At the r2SCAN level, a random zinc-blende Cd0.25Zn0.75Te alloy shows a mean Bader charge of Cd of 0.60 e, a mean Bader charge of Zn of 0.61 e and a mean Bader charge of Te of -0.61 e.